Simulation summary

With r2SCAN, we obtain for tetragonal Pd₂AuZn (P4/mmm, #123) a lattice constant a of 2.960 Å and a lattice constant c of 6.872 Å.